DFT results

compound  symmetry  method  calculated electronic band gap [eV]
monoclinic KCr(C2O4)2·2H2O  C2/m  HSE06 hybrid DFT  4.99
tetragonal Y2BiSb  I41/amd  r²SCAN+rVV10  0.00
Fe2OBr3  C2/m  HSE06 hybrid DFT  1.72
PbH4Se  Cmcm  HSE06 hybrid DFT  2.75